DFT results

Crystal  Symmetry  Functional  Result
Mg₃Ti₂O₇  Cmc2₁, #36  PBEsol  heat of formation -2.97 eV/atom
γ-CsPbI3  Pnma  PBE0@PBE  theoretical energy gap 3.93 eV
AlB3Sb2P2  Pmm2  PBE+D3(BJ)  average volume per atom 19.3 Å^3/atom
Co9Rh  Amm2  PET-OMat-S (machine-learned potential)  heat of formation 0.01 eV/atom